DFT results

Zn substituting for Nb (site 1 of 2) in NbSe2 [P63/mmc] (1 in 12) was studied in r²SCAN+D3(BJ), where its DOS within ~0.4 eV of E_F equals 0.569 states/eV per atom. Within MACE-MPA-0 (machine-learned potential), a substitutional P impurity at the Se site (PSe) (site 2 of 3) in Ba₂GeSe₄ [P2₁/m] (on 1 of 16 sublattice sites) (remark: doubtful) is found to have a substitutional energy of 1.83 eV. Within r²SCAN+rVV10+SOC, an atomically thin sheet of zirconium platinum selenide (ZrPtSe₄) [C2/m] (1-layer slab) (remark: doubtful: it includes the strain energy of another functional's geometry) is found to have a formation energy from the elements of -0.89 eV per atom. A substitutional Ga impurity at the Al site (GaAl) (site 4 of 6) in intermetallic Co₇Al₁₂ [P1̄] (on 1 of 24 sublattice sites) was studied in r2SCAN, where its cell length a equals 4.671 angstrom, its cell parameter along the b axis equals 6.291 angstrom, its c-axis lattice parameter equals 8.641 angstrom, its average of the 5 shortest interatomic distances from the doping site equals 2.457 angstrom and its change in average atomic volume equals 0.013 %. intermetallic TaCo(110) [Cmcm] (t_film = 8.5 Å) was studied in r2SCAN, where its avg. NN distance r_NN equals 2.483 angstrom, its slab thickness d between the centres of the outermost atoms equals 6.972 angstrom and its minimum distance between any two atoms equals 2.381 angstrom. Within PBEsol, a thin film exposing the (110) face of intermetallic MgZrZn₂ (~12 Å thick, outermost Mg replaced by Hf) is found to have a WF of 4.27 eV. Within HSE06, a neutral Ti antisite on the Bi site (TiBi) in Ti₄GeC₂Bi [P6̄m2] (32-atom host supercell, chemical potentials taken from the elemental phases) (remark: doubtful: it includes the strain energy of another functional's geometry) is found to have an energy of formation of -0.55 eV. Within AM05, rhombohedral Sb [R-3m] is found to have a DOS within ~0.4 eV of E_F of 0.175 states/eV per atom.